formula  case  theory  remark  energy of the oxygen vacancy filling reaction with half a molecule of F2 (defect charge 0 unfilled and +1 filled, Fermi level at the conduction band minimum, negative if favoured) [eV]  energy of the oxygen vacancy filling reaction with half a molecule of F2 (defect charge +2 unfilled and +1 filled, Fermi level at the conduction band minimum, negative if favoured) [eV]
fluorine incorporated in place of oxygen in an amorphous InGaZnO4 network quenched at 270 kelvin per picosecond  threefold O site in the pristine host, with Ga at 1.82 Å and In at 2.14 and 2.32 Å  HSE06 hybrid DFT  a learned potential made the glass; not checked against measurements; one site in one model  -4.08  -3.98